Rb2VCl4Br2 (No. 139) | mBEEF | magnetization M: 0.11 μB per atom
Co6PdNi (No. 156), copper-on-cobalt substitution (site 5 of 6), 4.17% Cu doping | r2SCAN | unit cell dimension a: 2.532 Å | unit cell dimension c: 16.36 Å | avg. dopant–NN distance (12 neighbors): 2.509 Å | relative change in volume per atom: 0.390 %
Ti6Pb2O (No. 164), (10-10) surface, 20.6 Å thick film | HSE06 | work function Φ: 4.05 eV
YZnRhGe2 (No. 119), neutral yttrium vacancy, relative to the pure elements, supercell of 25 atoms | MACE-MPA-0 (machine-learned potential) | formation energy: 3.46 eV